Simulation summary

- K3Pd2O4(110) slab [Cmcm]: DFT-r2SCAN work function φ 2.81 eV
- Ti5VC3 [C2/m], (001) surface: DFT-r2SCAN work function φ 4.55 eV
- ScCrC2(021) slab [Pmmn]: DFT-r2SCAN work function φ 3.35 eV
- ZrNb3(013) slab [Immm]: DFT-r2SCAN work function φ 3.62 eV
- Cs4O [I41/amd], (312) surface: r2SCAN+rVV10 work function φ 1.78 eV
- Ta4NiAl [P4/mcc], (332) surface, no spin: DFT-r2SCAN work function φ 4.37 eV
- TiIrBe2(331) slab [Fm-3m]: DFT-r2SCAN work function φ 4.24 eV
- La3Ta2N6(101) slab [I4/mmm]: DFT-r2SCAN work function φ 2.45 eV
- Ca3Au2Bi(101) slab [Pnma]: r2SCAN+rVV10 work function φ 2.91 eV
- NbNi3(100) slab [Pmmn], without spin polarization: DFT-r2SCAN work function φ 4.78 eV
- marcasite-type NiSe2 [Pnnm], (120) surface, no spin: DFT-PBEsol work function φ 5.07 eV
- TaMo7(112) slab [Immm]: DFT-r2SCAN work function φ 4.31 eV
- Y3SnN2 [P63/mmc], (10-12) surface: DFT-r2SCAN work function φ 3.07 eV
- NaAgGa2O4(10-1) slab [P21]: DFT-r2SCAN work function φ 4.15 eV
- LaRuSi3(100) slab [I4mm]: DFT-r2SCAN work function φ 3.97 eV
- La3ZnO(010) slab [Cmcm]: DFT-r2SCAN work function φ 2.87 eV
- SrMg2Au(041) slab [Cmcm]: DFT-r2SCAN work function φ 3.05 eV
- AgPd3S4 [P42/m], (101) surface: r2SCAN+rVV10 work function φ 5.50 eV
- SrPtSn(100) slab [Pnma]: r2SCAN+rVV10 work function φ 2.48 eV
- TaNbB(001) slab [Cmcm]: r2SCAN+rVV10 work function φ 3.74 eV
- Tl5As(001) slab [C2/m]: DFT-r2SCAN work function φ 3.60 eV
- Ca3AgSn3(113) slab [C2/m]: DFT-r2SCAN work function φ 3.77 eV
- Sc2N(10-14) slab [R-3m]: DFT-PBEsol work function φ 2.80 eV
- Sr3ZnAl4(100) slab [Pmmn]: DFT-r2SCAN work function φ 3.25 eV